{"formula": "CrOF3⁻ + F dissociation channel of electron attachment to an isolated CrOF4 molecule", "xc": "r2SCAN-D4//ωB97X-D3(BJ)", "remark": "not checked against measurements", "thermodynamic energy threshold E_thr at 0 K [eV]": -0.96}
{"formula": "gas-phase dissociative electron attachment e⁻ + GeCp(OH) → GeCp⁻ (rearranged) + OH", "xc": "B2GP-PLYP-D3(BJ)//ωB97X-D3(BJ)", "remark": "not checked against measurements", "thermodynamic energy threshold E_thr at 0 K [eV]": 3.72}
{"formula": "the gas-phase dissociative ionization e⁻ + LuI → Lu⁺ + I + 2 e⁻", "xc": "PBE0-D3(BJ)//ωB97X-D3(BJ)", "remark": "not checked against measurements; includes a large, rough spin-orbit shift", "thermodynamic energy threshold E_thr at 0 K [eV]": 9.50}
{"formula": "gas-phase dissociative electron attachment e⁻ + SiMe3(NHMe) → SiMe3 + NHMe⁻", "xc": "PBE0-D3(BJ)//ωB97X-D3(BJ)", "remark": "not checked against measurements", "thermodynamic energy threshold E_thr at 0 K [eV]": 3.85}
{"formula": "gas-phase ion-pair production with cation rearrangement (e⁻ + VH3 → VH2⁺ + H⁻ + e⁻)", "xc": "r2SCAN-D4//ωB97X-D3(BJ)", "remark": "not checked against measurements", "thermodynamic energy threshold E_thr at 0 K [eV]": 8.57}
{"formula": "gas-phase reaction e + HfHF2 → HfHF + F⁺ + 2e", "xc": "ωB97M-V//ωB97X-D3(BJ)", "remark": "not checked against measurements; spin-contaminated", "thermodynamic energy threshold E_thr at 0 K [eV]": 24.39}
{"formula": "gas-phase dissociative ionization e⁻ + InCl2(OSiMe3) → InCl(OSiMe3)⁺ + Cl + 2 e⁻", "xc": "B2GP-PLYP-D3(BJ)//ωB97X-D3(BJ)", "remark": "not checked against measurements", "thermodynamic energy threshold E_thr at 0 K [eV]": 11.18}
{"formula": "the gas-phase dissociative electron attachment e⁻ + GeCl2(NEtMe) → GeCl(NEtMe)⁻ + Cl", "xc": "r2SCAN-D4//ωB97X-D3(BJ)", "remark": "not checked against measurements", "thermodynamic energy threshold E_thr at 0 K [eV]": 1.60}
{"formula": "gas-phase dissociative electron attachment e⁻ + TaCl4(acac) → TaCl4⁻ + acac", "case": "acac: acetylacetonato", "xc": "B2GP-PLYP-D3(BJ)//ωB97X-D3(BJ)", "remark": "not checked against measurements; a ground state's spin is unsure", "thermodynamic energy threshold E_thr at 0 K [eV]": 2.89}
{"formula": "gas-phase dissociative electron attachment e⁻ + InH2(iPr) → InH2⁻ + iPr", "xc": "r2SCAN-D4//ωB97X-D3(BJ)", "remark": "not checked against measurements", "thermodynamic energy threshold E_thr at 0 K [eV]": 0.68}
{"formula": "gas-phase dissociative electron attachment e⁻ + InMe2(OH) → InMe(OH) + CH3⁻", "xc": "ωB97M-V//ωB97X-D3(BJ)", "remark": "not checked against measurements", "thermodynamic energy threshold E_thr at 0 K [eV]": 2.62}
{"formula": "NiPr2⁻ + H dissociation channel of electron attachment to an isolated HNiPr2 molecule", "case": "parent molecule: diisopropylamine", "xc": "ωB97M-V//ωB97X-D3(BJ)", "remark": "not checked against measurements", "thermodynamic energy threshold E_thr at 0 K [eV]": 3.23}
{"formula": "gas-phase dissociative ionization e⁻ + In(vinyl) → In⁺ + C2H3 + 2 e⁻", "xc": "r2SCAN-D4//ωB97X-D3(BJ)", "remark": "not checked against measurements", "thermodynamic energy threshold E_thr at 0 K [eV]": 8.29}
{"formula": "gas-phase DEA channel GaH3(OH2) + e⁻ → GaH3⁻ + H2O", "xc": "r2SCAN-D4//ωB97X-D3(BJ)", "remark": "not checked against measurements", "thermodynamic energy threshold E_thr at 0 K [eV]": 0.06}
{"formula": "gas-phase DEA channel PH(SiH3) + e⁻ → PH⁻ + SiH3", "xc": "ωB97M-V//ωB97X-D3(BJ)", "remark": "not checked against measurements", "thermodynamic energy threshold E_thr at 0 K [eV]": 1.87}
{"formula": "gas-phase dissociative electron attachment e⁻ + AlH2(NEtMe2) → AlH(NEtMe2) + H⁻", "xc": "PBE0-D3(BJ)//ωB97X-D3(BJ)", "remark": "not checked against measurements", "thermodynamic energy threshold E_thr at 0 K [eV]": 1.94}
{"formula": "reaction PbBr(g) + e⁻ → Pb⁺(g) + Br⁻(g) + e⁻", "xc": "CCSD(T)//ωB97X-D3(BJ)", "remark": "not checked against measurements", "thermodynamic energy threshold E_thr at 0 K [eV]": 6.49}
{"formula": "gas-phase dissociative electron attachment e⁻ + SiMe2(OMe)2 → SiMe2(OMe)⁻ + OCH3", "xc": "B2GP-PLYP-D3(BJ)//ωB97X-D3(BJ)", "remark": "not checked against measurements", "thermodynamic energy threshold E_thr at 0 K [eV]": 4.32}
{"formula": "the gas-phase dissociative ionization e⁻ + Se(OH)(OEt) → Se(OH) + OEt⁺ (rearranged) + 2 e⁻", "xc": "B2GP-PLYP-D3(BJ)//ωB97X-D3(BJ)", "remark": "not checked against measurements", "thermodynamic energy threshold E_thr at 0 K [eV]": 8.71}
{"formula": "the gas-phase dissociative ionization e⁻ + InH(NMe2) → InH + NMe2⁺ + 2 e⁻", "xc": "CCSD(T)//ωB97X-D3(BJ)", "remark": "not checked against measurements; a ground state's spin is unsure; the ion is taken intact, though it has a lower isomer", "thermodynamic energy threshold E_thr at 0 K [eV]": 10.04}
{"formula": "the gas-phase ion-pair formation e⁻ + V(OH)2 → V(OH)⁺ + OH⁻ + e⁻", "xc": "CCSD(T)//ωB97X-D3(BJ)", "remark": "not checked against measurements", "thermodynamic energy threshold E_thr at 0 K [eV]": 10.42}
{"formula": "gas-phase ion-pair formation e⁻ + Mo(OEt) → Mo⁺ + OEt⁻ + e⁻", "xc": "CCSD(T)//ωB97X-D3(BJ)", "remark": "not checked against measurements", "thermodynamic energy threshold E_thr at 0 K [eV]": 8.50}
{"formula": "electron-induced heterolytic cleavage SiHFCl2 → SiHCl2⁺ + F⁻ in the gas phase", "xc": "B2GP-PLYP-D3(BJ)//ωB97X-D3(BJ)", "remark": "not checked against measurements", "thermodynamic energy threshold E_thr at 0 K [eV]": 10.99}
{"formula": "gas-phase reaction e + AsFCl2 → AsCl2 + F⁺ + 2e", "xc": "r2SCAN-D4//ωB97X-D3(BJ)", "remark": "not checked against measurements", "thermodynamic energy threshold E_thr at 0 K [eV]": 22.03}